| formula | symmetry | system | method | result |
|---|---|---|---|---|
| ZnCo2S4 | Fd-3m | - | PET-OMat-S (machine-learned potential) | formation enthalpy -0.52 eV per atom |
| CaF2 (calcium fluoride) | Fm-3m | neutral Li_i center, 24-atom cell | GGA-PBE | maximum atomic displacement in the host lattice 0.143 Å |